{"formula": "subsurface interstitial O beneath the Mo/Si-terminated tetragonal MoSi₂(110) surface", "case": "the most weakly bound atom of an adsorbed layer of 5.6 O atoms/nm² (3 per cell), with the others left on the surface, most stable site up to 2.15 Å deep", "xc": "RPBE on rescaled rev-vdW-DF2 geometries", "remark": "the same calculation in rev-vdW-DF2 missed its lab check on pure metals; metastable, as a structure with another adatom moved lies lower", "E_rel with respect to O_ads [eV]": 1.91}
{"formula": "subsurface interstitial O under the W(110) surface", "case": "the most weakly bound atom of an adsorbed layer of 10.5 O atoms/nm² (6 per cell), with the others left on the surface, most stable site 2.15 to 4.3 Å deep", "xc": "rev-vdW-DF2", "remark": "this method missed its lab check on pure metals", "E_rel with respect to O_ads [eV]": 4.50}
{"formula": "interstitial O atom beneath the IrSi(011) surface with Si termination", "case": "axes b < a < c, the most weakly bound atom of an adsorbed layer of 10.2 O atoms/nm² (8 per cell), with the others left on the surface, most stable site up to 2.15 Å deep", "xc": "BEEF-vdW on rescaled rev-vdW-DF2 geometries", "remark": "the same calculation in rev-vdW-DF2 missed its lab check on pure metals; the layer reconstructs the surface, and other reconstructions may be lower; a whole plane shifted sideways, so it may depend on the slab's size", "E_rel with respect to O_ads [eV]": 1.12}
{"formula": "interstitial O in the Pt(111) subsurface", "case": "the most weakly bound atom of an adsorbed layer of 4.2 O atoms/nm² (2 per cell), with the others left on the surface, most stable site up to 2.15 Å deep", "xc": "BEEF-vdW on rescaled rev-vdW-DF2 geometries", "remark": "the same calculation in rev-vdW-DF2 missed its lab check on pure metals", "E_rel with respect to O_ads [eV]": 1.21}